First-principles data

With DFT-PBE, we obtain for Hf6ZrMoN4 [Imm2] a density of states within about 0.4 eV of the Fermi energy of 0.480 states/eV per atom.

Calculations on a (10-10)-oriented surface of 2H-AlP (16.7 Å slab) with r²SCAN+rVV10 yield an ionisation energy of 5.91 eV.